{"formula": "low-cristobalite SiO₂(101) (single-silanol coverage: 4.9 nm⁻²)", "case": "loss peak (mostly the O-H stretch of OH bonded to Hf; the lower in wavenumber of 2 such) in the infrared difference spectrum (after less before, reacting groups only, field normal to the surface, 20 cm-1 line width) of the step Hf-O-H* + Ti(OMe)4 → Hf-O-Ti(OMe)3* + MeOH (earlier: HfCl4 binds at O-H and loses Cl as HCl, then H2O replaces the grafted group's Cl with OH, releasing HCl (three times)), 1.6 nm² cell", "xc": "r2SCAN+rVV10", "remark": "not checked against measurements; the product may have lower forms", "infrared (IR) absorption intensity lost per simulation cell, as for one line of the same height [km/mol]": 16}
{"formula": "amorphous oxide of Ga and Zn in the atomic ratio 1:1", "case": "O atom (bonded to 1 Ga and 2 Zn at 1.88 to 1.92 Å), defect-free, quenched sample 6", "xc": "HSE06 on r2SCAN geometries", "remark": "such values missed their lab check; a learned potential made the glass", "¹⁷O quadrupolar coupling constant C_Q [MHz]": 4.41}
{"formula": "NbAl3", "sg": "I4/mmm", "case": "Ge migration by the vacancy mechanism, on Al's site, paired with a vacancy of Al", "xc": "RPBE on r2SCAN geometries", "remark": "not checked against measurements", "solute–vacancy binding energy (positive = attractive) [eV]": 0.36}
{"formula": "HfO2", "sg": "Pca21", "case": "cleavage on the (100) plane, polar orthorhombic structure, axes b < c < a, cut between atomic planes 0.17 Å apart, with O outermost on both sides", "xc": "DFT-r2SCAN", "decohesion stress at 0.15 Å opening without atomic relaxation [GPa]": 23.2, "decohesion stress at 0.3 Å opening without atomic relaxation [GPa]": 35.0, "decohesion stress at 0.45 Å opening without atomic relaxation [GPa]": 39.1, "decohesion stress at 0.49 Å opening without atomic relaxation [GPa]": 39.3, "decohesion stress at 0.6 Å opening without atomic relaxation [GPa]": 38.4, "decohesion stress at 0.8 Å opening without atomic relaxation [GPa]": 33.5}
{"formula": "CH₃OH(ad) → CH₃O(ad) + H(ad) on EtCp/Rh(111) (EtCp precoverage 1.9 × 10¹⁴ cm⁻²)", "case": "1.57 nm² cell", "xc": "RPBE//rev-vdW-DF2", "remark": "any barrier to entering the layer is left out", "apparent activation barrier, referenced to the gas-phase reactant [eV]": 1.11}
{"formula": "otherwise H-covered Si(110)", "case": "reaction SnH4(g) → SnH3* + H* (dissociative adsorption) at two top atoms that face each other across a trough (bare Si and bare Si), 1.25 nm² cell", "xc": "HSE06-D3(BJ)//r2SCAN+rVV10", "remark": "not checked against measurements", "adsorption energy before reaction, E(adsorbed) − E(separated) [eV]": -0.37, "energy change on going from the separated reactants to the product [eV]": -2.88}
{"formula": "the gas-phase ion-pair formation e⁻ + HfCl3(hmds) → HfCl3⁻ + hmds⁺ (rearranged) + e⁻", "case": "hmds: bis(trimethylsilyl)amido", "xc": "PBE0-D3(BJ)//ωB97X-D3(BJ)", "remark": "not checked against measurements", "thermodynamic energy threshold E_thr at 0 K [eV]": 9.36}
{"formula": "atomic F on the Ru/Si-terminated CsCl-type RuSi(110) surface", "case": "1.4 F atoms/nm², most stable site", "xc": "rev-vdW-DF2", "vibrational wavenumber of F in the frozen host (lowest of its three modes) [cm⁻¹]": 94, "middle of the three vibrational frequencies of F (host atoms fixed) [cm⁻¹]": 121, "vibrational wavenumber of F in the frozen host (highest of its three modes) [cm⁻¹]": 590}
{"formula": "hydroxylated hexagonal La₂O₃(0001) surface with 10.0 OH/nm²", "case": "band of the symmetric La-O stretch of OH bonded to Hf and two La (mixed with the antisymmetric La-O stretch of O bonded to Hf and three La; skeletal bend at Hf bonded to two Cl and four O; one mode per cell) at the reacting site after the step O-HfCl3* + H2O → O-HfCl2(OH)* + HCl (earlier: HfCl4 binds at O-H and loses Cl as HCl), 1.2 nm² cell", "xc": "DFT-PBEsol", "remark": "one of several forms of this termination; the product may have lower forms", "average length of the stretching bonds [Å]": 2.503}
{"formula": "atomic H adsorbed on Ru(10-15) precovered with 1.2 dmbd per nm²", "case": "1.69 nm² cell, dmbd: 2,3-dimethylbutadiene", "xc": "rev-vdW-DF2", "remark": "this method missed its lab check on clean surfaces; the clean surface's cell may differ in width", "adsorption energy relative to that on the clean surface (positive = destabilized) [eV]": -0.03}
{"formula": "anatase titania", "sg": "I4₁/amd", "case": "point defect Co_Ti, charge +2, spin 3/2, about C1 symmetry", "xc": "r2SCAN on HSE06 geometries", "remark": "a lower, rearranged state exists", "total spin-up minus spin-down population of the Co atoms [electrons]": 1.08, "total spin-up minus spin-down population of the O atoms [electrons]": 1.98, "total spin-up minus spin-down population of the Ti atoms [electrons]": -0.06}
{"formula": "free-standing (001) slab of antipolar orthorhombic (Pbca) ZrO₂ with 6 cation layers", "case": "indexed on a 10.1 × 5.3 × 5.1 Å cell, bare", "xc": "PBEsol on r2SCAN+rVV10 geometries", "remark": "not checked against measurements; it may have no barrier to the lower form; only metastable", "surface formation energy (mean of both faces) [J m-2]": 1.7, "ΔE vs. bulk monoclinic (P21/c) [meV per cation]": 504.6, "vacuum-level difference ΔE_vac between the two sides (absolute value) [eV]": 0.00}
{"formula": "gaseous Mo(EtCp)H2", "case": "name: (ethylcyclopentadienyl)dihydridomolybdenum", "xc": "binary-encounter-Bethe (BEB) theory on G0W0 levels//ωB97X-D3(BJ)", "remark": "not checked against measurements", "Maxwellian-averaged ionization rate coefficient at an electron temperature of 2 eV [m³/s]": 1.2e-15, "Maxwellian-averaged ionization rate coefficient at an electron temperature of 3 eV [m³/s]": 7.8e-15, "Maxwellian-averaged ionization rate coefficient at an electron temperature of 5 eV [m³/s]": 4.2e-14, "Maxwellian-averaged ionization rate coefficient at an electron temperature of 10 eV [m³/s]": 1.9e-13}
{"formula": "a-InGaZnO (In:Ga:Zn = 1:3:2)", "case": "Zn atom (bonded to 4 O; to 3 O without the defect; 3.50 Å from the defect) at an O vacancy with one H 2.2 Å away (charge -1; as H on metal; the missing O was bonded to 3 Ga; the metals nearest to the vacant site are Ga at 1.6 Å, Ga at 1.6 Å, Ga at 2.5 Å, Ga at 3.2 Å and Ga at 3.3 Å)", "xc": "DFT-r2SCAN", "remark": "not checked against measurements; a learned potential made the glass; metals trap two of the electrons, and in HSE06 such forms are almost never as stable as charge +1; without the cell's charged background, about 0.2 eV higher per unit of positive charge; with the core hole its sign may differ", "Zn 1s BE shift (initial state only) vs. mean Zn BE of the defect-free film [eV]": -0.21, "initial-state Zn 1s core-level shift (CLS) from the same atom's binding energy in the pristine structure [eV]": -0.98}
{"formula": "gas-phase reaction between SiCl(CH₃)₃ and GeH₂ yielding the insertion product CH₃Si(CH₃)₂GeH₂Cl", "xc": "PW6B95-D3(BJ)//ωB97X-D3(BJ)", "remark": "the same calculation in ωB97M-V missed its lab check on activation energies", "298 K activation enthalpy for the singlet channel measured from the separated-reactant asymptote [kJ/mol]": 10.0}
{"formula": "superlattice of alternating (100) layers of anatase TiO₂ and ZrO₂", "case": "2 and 2 cation planes in turn, stress-free, space group P2/c", "xc": "r2SCAN+rVV10", "remark": "not checked against measurements", "effective number of neighbours coordinating zirconium": 5.9, "greatest distance of any Zr atom from its ideal site [Å]": 0.06, "greatest distance of any O atom from its ideal site [Å]": 0.12}
{"formula": "HfO₂ in the antipolar Pbca structure, dual-substituted on the cation sublattice with 6.25% Ba and 12.5% Nb", "case": "stress-free, one quasi-random Hf26Nb4Ba2O64 cell", "xc": "DFT-r2SCAN", "remark": "not checked against measurements", "computed E_gap (counting any defect levels) [eV]": 2.6}
{"formula": "B-Nb2O5", "sg": "C2/c", "case": "Co on Nb's site", "xc": "DD-RSH-CAM", "remark": "less sure for a partly filled d or f shell; this method missed its lab check", "double acceptor level (-1/-2) above E_v [eV]": 2.16, "double acceptor level (-1/-2) below E_c [eV]": 2.66, "triple acceptor level (-2/-3) above E_v [eV]": 2.74, "triple acceptor level (-2/-3) below E_c [eV]": 2.08}
{"formula": "V at the Σ5 (210)[001] symmetric tilt grain boundary in fcc Cu", "case": "one solute atom per 0.86 nm²", "xc": "RPBE", "remark": "the same calculation in r2SCAN missed its lab check", "minimum segregation energy over all sites, relative to a substitutional site in bulk Cu (negative if bound) [eV]": -0.17}
{"formula": "a-InGaZnO (In:Ga:Zn = 1:1:4)", "case": "H atom (neighbours Zn at 1.86 Å (which has 4 O), In at 1.91 Å (5 O), Zn at 2.17 Å (4 O); nearest O at 2.52 and 2.57 Å) at interstitial H (charge -1; as H on metal; nearest metals Zn at 1.9 Å, In at 1.9 Å, Zn at 2.2 Å, Zn at 2.5 Å and Zn at 3.2 Å)", "xc": "LAK on r2SCAN geometries", "remark": "such values missed their lab check, which had only other elements; a learned potential made the glass; usually not the lowest form at this charge; includes a lasting rearrangement of the glass", "C_Q (e²qQ/h) of ²H [MHz]": -0.031, "η_Q": 0.79}
{"formula": "α-Al2O3", "sg": "R-3c", "case": "Hf on Al's site next to interstitial O, in its lowest form at each charge", "xc": "DD-r2SCAN", "remark": "not checked against measurements", "relaxation volume in charge state +1 with the Fermi level at the valence band maximum [Å3]": 19.0, "defect relaxation volume in charge state +1 at E_F = E_CBM [Å3]": 27.0, "sensitivity of the defect formation energy to biaxial tensile strain in the (001) plane, charge state +1, electron chemical potential at the VBM [meV/%]": -483, "minimum ∂E_form/∂ε over orientations, uniaxial tension along [100] with lateral relaxation, charge state +1, Fermi level at E_v [meV/%]": -315, "maximum strain derivative of the defect formation energy over orientations, uniaxial tension along [100], charge state +1, Fermi level at the VBM [meV/%]": -48}
{"formula": "wurtzite GaN", "sg": "P63mc", "case": "Al on Ga's site next to interstitial H, net spin 1 μB at charge 0 and 0 μB at charge -1", "xc": "HISS + one-dimensional multiphonon theory with HSE06 coupling", "remark": "one charge is never the lowest (negative U); the pair isn't bound at some charges; other routes probably dominate; such values missed their lab check badly, and real capture can be far faster", "direct multiphonon-emission cross section for valence-band hole capture at 300 K, q = -1 [cm²]": 2.7e-18}
{"formula": "Si-H bond cleavage in SiH(GeH₃)(OH)-H (a cluster model of SiGe) by F⁻ in aqueous solution", "case": "3 further explicit waters, etchant at 1 mol/L, associative path", "xc": "ωB97M-V/C-PCM//B3LYP-D4", "remark": "this method missed its lab check; rough, as its top isn't a saddle", "overall free-energy barrier ΔG‡ (25 °C, largest climb from the reactants or any earlier minimum) [kJ/mol]": 75.0, "log10(k_Eyring/s⁻¹) per bond at 25 °C with 1 mol/L etchant": -0.3}
{"formula": "a free-standing (101) film of 6 cation layers cut from tetragonal (P42/nmc) Hf0.5Zr0.5O2", "case": "indexed on a 3.6 × 3.6 × 5.2 Å cell, Hf and Zr in alternate planes, with 2 H2O taken up on each face per 45 Å² cell", "xc": "r2SCAN+rVV10", "remark": "not checked against measurements", "longitudinal surface stress along the 7.16 Å edge of the surface cell (negative if compressive) [N/m]": 1.72, "surface stress τ transverse to the 7.16 Å unit-cell edge (τ > 0 tensile) [N/m]": 1.50, "surface shear stress magnitude along the 7.16 Å cell vector [N/m]": 0.65}